Computed values

CuAg<sub>6</sub>Au<sub>12</sub> (R-3) by DFT-r2SCAN => partial DOS of Cu 3d states at E<sub>F</sub> per eV and Cu atom 0.087, partial DOS of Ag 4d states at E<sub>F</sub> per eV and Ag atom 0.044, partial DOS of Au 5d states at E<sub>F</sub> per eV and Au atom 0.087
Re<sub>3</sub>Tc (P6<sub>3</sub>/mmc) by DFT-r2SCAN => partial DOS of Re 5d states at E<sub>F</sub> per eV and Re atom 0.66, partial DOS of Tc 4d states at E<sub>F</sub> per eV and Tc atom 0.78
La6SbAs2P3 (C2/m) by r²SCAN+rVV10 => partial DOS of P 3p states at E<sub>F</sub> per eV and P atom 0.027
Mn<sub>5</sub>Al (C2/m) by DFT-r2SCAN => partial DOS of Mn 3d states at E<sub>F</sub> per eV and Mn atom 0.46, partial DOS of Al 3p states at E<sub>F</sub> per eV and Al atom 0.20
Hf<sub>4</sub>IrCu<sub>3</sub> (Pmmm) by DFT-r2SCAN => partial DOS of Hf 5d states at E<sub>F</sub> per eV and Hf atom 1.22, partial DOS of Ir 5d states at E<sub>F</sub> per eV and Ir atom 0.33, partial DOS of Cu 3d states at E<sub>F</sub> per eV and Cu atom 0.23
ZrSiSb2 (Pm) by DFT-r2SCAN => partial DOS of Zr 4d states at E<sub>F</sub> per eV and Zr atom 0.057, partial DOS of Si 3p states at E<sub>F</sub> per eV and Si atom 0.021, partial DOS of Sb 5s states at E<sub>F</sub> per eV and Sb atom 0.003, partial DOS of Sb 5p states at E<sub>F</sub> per eV and Sb atom 0.037
Ta<sub>2</sub>PtSe<sub>6</sub> (C2/m) by r²SCAN+rVV10 => partial DOS of Pt 5d states at E<sub>F</sub> per eV and Pt atom 0.096, partial DOS of Ta 5d states at E<sub>F</sub> per eV and Ta atom 0.37, partial DOS of Se 4p states at E<sub>F</sub> per eV and Se atom 0.055
ordered In<sub>2.5</sub>Ga<sub>0.5</sub>Bi (Pbam) by r²SCAN+rVV10 => partial DOS of In 5s states at E<sub>F</sub> per eV and In atom 0.14, partial DOS of In 5p states at E<sub>F</sub> per eV and In atom 0.29, partial DOS of Ga 4s states at E<sub>F</sub> per eV and Ga atom 0.13, partial DOS of Ga 4p states at E<sub>F</sub> per eV and Ga atom 0.27, partial DOS of Bi 6s states at E<sub>F</sub> per eV and Bi atom 0.046, partial DOS of Bi 6p states at E<sub>F</sub> per eV and Bi atom 0.49